Simulation summary

cleavage of the Si–N bond of the silicon nitride cluster model Si(NH<sub>2</sub>)<sub>2</sub>(OH)-NHSiH<sub>3</sub> by HF in aqueous solution, 3 additional explicit water molecules, 1 M etchant, associative mechanism by PBE0-D3(BJ)/SMD//B3LYP-D4 (remark: this method missed its lab check; probably overstates the barrier, as another protonated group would leave first; ωB97M-V's Si-N barriers are far below those from measured etch rates) -> Gibbs energy barrier at 25 °C (largest rise from the reactants or any minimum reached first) 47.3 kJ/mol, log10 of the Eyring rate per bond in s⁻¹ (25 °C, 1 mol/L of etchant) 4.5
the aqueous cleavage of the Si-O bond of Si(OH)3-OAl(OH)2(H2O) (a cluster model of a silicate of Al) by acid hydrolysis with H3O⁺, 3 further explicit waters, etchant at 1 mol/L, an alternative to the lowest path found, associative path by ωB97M-V/SMD//B3LYP-D4 (remark: this method missed its lab check; the metal has fewer neighbors than in many solids, so may react far more easily than its film; the metal may hold too few waters; forms with a further bridge, which can be much lower, were left out) -> Gibbs energy barrier at 25 °C (largest rise from the reactants or any minimum reached first) 82.7 kJ/mol
rupture of the In–O linkage of In(OH)<sub>2</sub>(H<sub>2</sub>O)-OIn(OH)<sub>2</sub>(H<sub>2</sub>O) (a molecular model of In<sub>2</sub>O<sub>3</sub>) in water on attack by HO<sub>2</sub>⁻ (whose O–O linkage stays intact), pathway with the entering group first bound to the metal, at 1 M etchant with 3 more explicit waters by ωB97M-V/C-PCM//B3LYP-D4 (remark: this method missed its lab check; the metal has fewer neighbors than in many solids, so may react far more easily than its film; the metal may hold too few waters; ωB97M-V's barriers on metals are below measured ones; forms with a further bridge, which can be much lower, were left out) -> Gibbs energy barrier at 25 °C (largest rise from the reactants or any minimum reached first) 46.1 kJ/mol, log10 of the Eyring rate per bond in s⁻¹ (25 °C, 1 mol/L of etchant) 4.7
hydrolytic Si–O scission aided by HF(aq) in the Si(CH<sub>3</sub>)(OH)<sub>2</sub>-OSiH<sub>3</sub> cluster representing a low-k SiCOH dielectric, 3 additional explicit waters, etchant concentration 1 mol/L, associative mechanism, alternative to the lowest-energy path located by ωB97M-V/SMD//B3LYP-D4 (remark: this method missed its lab check) -> Gibbs energy barrier at 25 °C (largest rise from the reactants or any minimum reached first) 101.3 kJ/mol
GeH<sub>2</sub>(SiH<sub>3</sub>)-SiH<sub>3</sub> + HO<sub>2</sub>⁻ reaction in aqueous solution (Ge–Si bond oxidation, SiGe cluster model), no further explicit waters, etchant at 1 mol/L, an alternative to the lowest path found, multistep oxidation by PBE0-D3(BJ)/SMD//B3LYP-D4 (remark: this method missed its lab check; rough, as a constrained structure stands in for a saddle; with so few waters the separated reactants lie too high, so the etchant seems too reactive; ωB97M-V's barriers for Ge and SiGe are far above those from measured etch rates) -> Gibbs energy barrier at 25 °C (largest rise from the reactants or any minimum reached first) 32.4 kJ/mol
reaction of the SiGe oxide model cluster SiF<sub>3</sub>-OGe(OH)<sub>3</sub> with HF and H<sub>3</sub>O⁺ in water that breaks the Si–O bond, microsolvated by 3 additional H2O, c(preassociated etchant) = 1 mol/L, associative path by r2SCAN-D4/SMD//B3LYP-D4 (remark: this method missed its lab check) -> Gibbs energy barrier at 25 °C (largest rise from the reactants or any minimum reached first) 33.3 kJ/mol, log10 of the Eyring rate per bond in s⁻¹ (25 °C, 1 mol/L of preassociated etchant) 7.0
reaction of OH⁻ with Ge(GeH<sub>3</sub>)<sub>3</sub>-H (a germanium cluster model) in water that breaks the Ge–H bond, extra explicit H2O: 3, etchant: 1 mol/L, pathway: direct, no adduct by ωB97M-V/SMD//B3LYP-D4 (remark: this method missed its lab check; rough, as its top isn't a saddle; ωB97M-V's barriers for Ge and SiGe are far above those from measured etch rates) -> Gibbs energy barrier at 25 °C (largest rise from the reactants or any minimum reached first) 128.1 kJ/mol, log10 of the Eyring rate per bond in s⁻¹ (25 °C, 1 mol/L of etchant) -9.6, log10 of the second-order Eyring rate constant per bond in L mol⁻¹ s⁻¹ (25 °C, dilute limit) -9.6
aqueous Y-O scission with H<sub>3</sub>PO<sub>4</sub> as the etching species (Y(OH)<sub>2</sub>(H<sub>2</sub>O)-OY(OH)<sub>2</sub>(H<sub>2</sub>O) cluster for Y<sub>2</sub>O<sub>3</sub>), pathway with the entering group first bound to the metal, at 1 M etchant with 3 more explicit waters by r2SCAN-D4/SMD//B3LYP-D4 (remark: this method missed its lab check; the metal has fewer neighbors than in many solids, so may react far more easily than its film; the metal may hold too few waters; ωB97M-V's barriers on metals are below measured ones; forms with a further bridge, which can be much lower, were left out) -> Gibbs energy barrier at 25 °C (largest rise from the reactants or any minimum reached first) 46.0 kJ/mol, log10 of the Eyring rate per bond in s⁻¹ (25 °C, 1 mol/L of etchant) 4.7
the aqueous oxidation of the Ge-H bond of GeH(GeH3)F-H (a cluster model of germanium) by H2O2, 3 further explicit waters, etchant at 1 mol/L, an alternative to the lowest path found, one-step oxidation by ωB97M-V/SMD//B3LYP-D4 (remark: this method missed its lab check; probably too high, as this functional overestimates saddles with a long O-O bond; ωB97M-V's barriers for Ge and SiGe are far above those from measured etch rates) -> Gibbs energy barrier at 25 °C (largest rise from the reactants or any minimum reached first) 171.7 kJ/mol
the aqueous cleavage of the Si-H bond of Si(GeH3)(SiH3)(OH)-H (a cluster model of SiGe) by F⁻, 3 further explicit waters, etchant at 1 mol/L, associative path by LC-ωPBE-D3(BJ)/SMD//B3LYP-D4 (remark: this method missed its lab check) -> Gibbs energy barrier at 25 °C (largest rise from the reactants or any minimum reached first) 95.0 kJ/mol, log10 of the Eyring rate per bond in s⁻¹ (25 °C, 1 mol/L of etchant) -3.9
HF-induced Si–C bond scission in Si(OH)<sub>2</sub>F–CH<sub>3</sub> (low-k OSG cluster model) in water, 3 additional explicit waters, etchant concentration 1 mol/L, associative mechanism, alternative to the lowest-energy path located by LC-ωPBE-D3(BJ)/SMD//B3LYP-D4 (remark: this method missed its lab check) -> Gibbs energy barrier at 25 °C (largest rise from the reactants or any minimum reached first) 153.8 kJ/mol
attack of aqueous HF on GeH(SiH<sub>3</sub>)<sub>2</sub>–H (molecular model of SiGe) with Ge–H bond rupture, extra explicit H2O: 3, etchant: 1 mol/L, pathway: direct, no adduct by LC-ωPBE-D3(BJ)/SMD//B3LYP-D4 (remark: this method missed its lab check; ωB97M-V's barriers for Ge and SiGe are far above those from measured etch rates) -> Gibbs energy barrier at 25 °C (largest rise from the reactants or any minimum reached first) 150.5 kJ/mol, log10 of the Eyring rate per bond in s⁻¹ (25 °C, 1 mol/L of etchant) -13.6
aqueous etch step in which water, assisted by NH<sub>3</sub>, cleaves the Si-Si bond of the Si cluster model Si(OH)<sub>3</sub>-SiH<sub>3</sub>, 3 additional explicit water molecules, 1 M etchant, associative mechanism by PBE0-D3(BJ)/SMD//B3LYP-D4 (remark: this method missed its lab check) -> Gibbs energy barrier at 25 °C (largest rise from the reactants or any minimum reached first) 60.1 kJ/mol, log10 of the Eyring rate per bond in s⁻¹ (25 °C, 1 mol/L of etchant) 2.3
the aqueous oxidation of the Ge-Ge bond of GeH2F-GeH3 (a cluster model of germanium) by HO2⁻, 3 further explicit waters, etchant at 1 mol/L, multistep oxidation by ωB97M-V/C-PCM//B3LYP-D4 (remark: this method missed its lab check; probably too high, as this functional overestimates saddles with a long O-O bond; ωB97M-V's barriers for Ge and SiGe are far above those from measured etch rates) -> Gibbs energy barrier at 25 °C (largest rise from the reactants or any minimum reached first) 87.3 kJ/mol, log10 of the Eyring rate per bond in s⁻¹ (25 °C, 1 mol/L of etchant) -2.5
hydrolytic cleavage of the Si-Si bond of Si(SiH<sub>3</sub>)<sub>2</sub>(OH)-SiH<sub>3</sub> in liquid water (cluster model for Si), extra explicit H2O: 4, medium: pure water, mechanism: associative by LC-ωPBE-D3(BJ)/SMD//B3LYP-D4 (remark: this method missed its lab check) -> Gibbs energy barrier at 25 °C (largest rise from the reactants or any minimum reached first) 114.2 kJ/mol, log10 of the Eyring rate per bond in s⁻¹ (25 °C, in pure water) -7.2
the aqueous cleavage of the Si-Ge bond of SiHF2-GeH3 (a cluster model of SiGe) by water, 3 further explicit waters, in pure water, an alternative to the lowest path found, associative path by LC-ωPBE-D3(BJ)/SMD//B3LYP-D4 (remark: this method missed its lab check; ωB97M-V's barriers for Ge and SiGe are far above those from measured etch rates) -> Gibbs energy barrier at 25 °C (largest rise from the reactants or any minimum reached first) 79.9 kJ/mol
aqueous Ga-P scission with HF as the etching species (Ga(OH)<sub>2</sub>(H<sub>2</sub>O)-PH<sub>2</sub> cluster for GaP), pathway with the entering group first bound to the metal, at 1 M etchant with 2 more explicit waters by r2SCAN-D4/SMD//B3LYP-D4 (remark: this method missed its lab check; the metal has fewer neighbors than in many solids, so may react far more easily than its film; the metal may hold too few waters; ωB97M-V's barriers on metals are below measured ones) -> Gibbs energy barrier at 25 °C (largest rise from the reactants or any minimum reached first) 54.0 kJ/mol, log10 of the Eyring rate per bond in s⁻¹ (25 °C, 1 mol/L of etchant) 3.3
aqueous cleavage of the Si-O bond of Si(OH)F2-OH by OH⁻, 3 additional explicit water molecules, 1 M etchant, associative mechanism by ωB97M-V/SMD//B3LYP-D4 (remark: this method missed its lab check) -> Gibbs energy barrier at 25 °C (largest rise from the reactants or any minimum reached first) 73.7 kJ/mol, log10 of the Eyring rate per bond in s⁻¹ (25 °C, 1 mol/L of etchant) -0.1
aqueous cleavage of the Si-O bond of Si(CH3)3-OSi(OH)3 (a cluster model of a silylated oxide or low-k film) by H2SO4, adduct-free direct pathway, 1 M etchant as a preformed complex, 3 added explicit waters by r2SCAN-D4/SMD//B3LYP-D4 (remark: this method missed its lab check) -> Gibbs energy barrier at 25 °C (largest rise from the reactants or any minimum reached first) 104.8 kJ/mol, log10 of the Eyring rate per bond in s⁻¹ (25 °C, 1 mol/L of preassociated etchant) -5.6
Si-Ge bond breaking by HF<sub>2</sub>⁻(aq) in SiGe modeled as a Si(GeH<sub>3</sub>)<sub>2</sub>(OH)-GeH<sub>3</sub> cluster, 3 additional explicit water molecules, 1 M etchant, associative mechanism by r2SCAN-D4/SMD//B3LYP-D4 (remark: this method missed its lab check; ωB97M-V's barriers for Ge and SiGe are far above those from measured etch rates) -> Gibbs energy barrier at 25 °C (largest rise from the reactants or any minimum reached first) 54.0 kJ/mol, log10 of the Eyring rate per bond in s⁻¹ (25 °C, 1 mol/L of etchant) 3.3
breaking of the silicon-silicon bond in SiH<sub>2</sub>(SiH<sub>3</sub>)-SiH<sub>3</sub> (a molecular model of silicon) by NH<sub>3</sub> under aqueous conditions, extra explicit H2O: 3, etchant: 1 mol/L, pathway: direct, no adduct by DLPNO-CCSD(T)/CBS//B3LYP-D4 plus ωB97M-V/SMD solvation (remark: this method missed its lab check) -> Gibbs energy barrier at 25 °C (largest rise from the reactants or any minimum reached first) 164.0 kJ/mol, log10 of the Eyring rate per bond in s⁻¹ (25 °C, 1 mol/L of etchant) -15.9
hydrolysis of the Ga–P bond in the GaP cluster model GaCl<sub>2</sub>(H<sub>2</sub>O)-PH<sub>2</sub> by H2O in aqueous solution, pure-water hydrolysis, 3 explicit water molecules added by r2SCAN-D4/SMD//B3LYP-D4 (remark: this method missed its lab check; the metal has fewer neighbors than in many solids, so may react far more easily than its film; the metal may hold too few waters; ωB97M-V's barriers on metals are below measured ones) -> Gibbs energy barrier at 25 °C (largest rise from the reactants or any minimum reached first) 45.6 kJ/mol, log10 of the Eyring rate per bond in s⁻¹ (25 °C, in pure water) 4.8
aqueous cleavage of the Si-N bond of SiF3-NHSiH3 (a cluster model of silicon nitride) by water (helped by acetic acid), 3 additional explicit waters, etchant concentration 1 mol/L, associative mechanism, alternative to the lowest-energy path located by ωB97M-V/C-PCM//B3LYP-D4 (remark: this method missed its lab check; rough, as a constrained structure stands in for a saddle; ωB97M-V's Si-N barriers are far below those from measured etch rates) -> Gibbs energy barrier at 25 °C (largest rise from the reactants or any minimum reached first) 39.5 kJ/mol
the aqueous oxidation of the Ge-H bond of GeH(GeH3)2-H (a cluster model of germanium) by H2O2, 1 further explicit water, etchant at 1 mol/L, one-step oxidation by r2SCAN-D4/SMD//B3LYP-D4 (remark: this method missed its lab check; B3LYP-D4 and ωB97M-V disagree, so the saddle may be misplaced; ωB97M-V's barriers for Ge and SiGe are far above those from measured etch rates) -> Gibbs energy barrier at 25 °C (largest rise from the reactants or any minimum reached first) 86.9 kJ/mol, log10 of the Eyring rate per bond in s⁻¹ (25 °C, 1 mol/L of etchant) -2.4